Calculated properties

crystal & system & method & remark & result \\
\hline
amorphous In-Zn oxide (In:Zn = 1:2) & In atom (neighbours O at 2.13, 2.13, 2.14, 2.28 and 2.31 Å; nearest metal Zn at 2.97 Å; 2.2 Å from the defect) at an O vacancy with one H 2.0 Å away (charge 0; as H on metal; the missing O was bonded to 2 In and 2 Zn; the metals nearest to the vacant site are Zn at 1.9 Å, In at 2.0 Å, In at 2.2 Å, Zn at 3.0 Å and Zn at 3.3 Å) & DFT-r2SCAN & not checked against measurements; a learned potential made the glass; it may ionize in a larger cell; this method's Ga and In couplings were 30 to 70% too small in two measured radicals; the isotropic part lacks core polarization; this form is never the stable one in HSE06 & a$_{iso}$(¹¹⁵In) 579 MHz; smallest-magnitude eigenvalue of the In-115 hyperfine matrix 554 MHz; second-strongest principal hyperfine coupling to the indium-115 nucleus 554 MHz; largest-magnitude principal value of the ¹¹⁵In hyperfine tensor 629 MHz \\
As1 Ga1 & manganese interstitial (Mn$_{\mathrm{i}}$), q = +2, 2S = 5, no scattering by free electrons or holes & r2SCAN + T-matrix and Boltzmann transport & this method missed its lab check on dopants that give free carriers; the defect's scattering is probably a little low; leaves out scattering by the defect's spin or reorientation & threshold defect concentration (10% decrease in lattice thermal conductivity κ$_{lat}$, 300 K) 2.2e+19 cm^-3; threshold defect concentration (50% decrease in lattice thermal conductivity κ$_{lat}$, 300 K) 3.3e+20 cm^-3 \\
single V atom on freestanding 1H-MoTe$_2$ monolayer with one Te vacancy in the top Te layer & where the adatom comes to rest after approaching the upper face & r2SCAN+rVV10 & - & atoms-in-molecules (AIM) charge on V 0.77 e; site-projected moment of V (Hirshfeld scheme) 1.92 Bohr magnetons; total magnetisation 1 Bohr magnetons; shortest V-Mo distance 2.57 Å \\
silicon–hydrogen bond cleavage by the OH⁻ ion in water for silicon modeled as a SiH(SiH$_3$)(OH)-H cluster & 3 additional explicit water molecules, 1 M etchant, associative pathway, not the lowest path found & DLPNO-CCSD(T)/CBS//B3LYP-D4 plus ωB97M-V/SMD solvation & this method missed its lab check & ΔG‡(25 °C, largest rise from reactants or any earlier minimum) 63.6 kJ mol⁻¹ \\
O vacancy near the interface of La-doped HfO$_2$/SiO$_2$ on Si(001) & 1.8 Å into the amorphous HfO2 from interface 2, the first interface of SiO2 with HfO2, total charge 0, reaction: among the atoms of the O vacancy + H2, a step that breaks La-H, Hf-H and Hf-H and forms La-H, Hf-H and Hf-H & DFT-HSE06 & one path at one site in one model; not checked against measurements & ΔE$_{IS}$ vs. neutral site + H$_2$(g) -1.57 eV; energy of the final state with respect to the neutral site plus free H$_2$ -1.57 eV \\
SiH$_4$* → SiH$_3$* + H* on Mo(110) precovered with 6.2 I/nm² & surface cell area 1.12 nm² & r2SCAN+rVV10//rev-vdW-DF2 & the same calculation in rev-vdW-DF2 missed its lab check on clean surfaces' barriers; an adsorbed state may be short-lived; the saddle is mainly another motion than the bond's breaking & reverse activation energy relative to the separately adsorbed products 1.43 eV \\
gaseous Zr(OMe)4(OMe2) & name: (dimethyl ether)tetramethoxozirconium & ωB97M-V without VV10//ωB97X-D3(BJ) & not checked against measurements & mean static electronic polarizability ⟨α⟩ 21.4 Å³ \\
cubic diamond (C) & sodium at a substitutional site (Na$_{\mathrm{C}}$), charge 0, spin 3/2, about Td symmetry, nucleus: C with 3 C at 1.48 Å and 1 Na at 1.90 Å, with the most spin, mean of 4 alike & DD-PBE0 on HSE06 geometries & - & isotropic ¹³C hyperfine coupling constant 25.2 MHz; dipolar ¹³C hyperfine coupling constant T (A∥ = a$_{iso}$ + 2T) 21.4 MHz; Voronoi atomic spin population ρ 0.512 electrons \\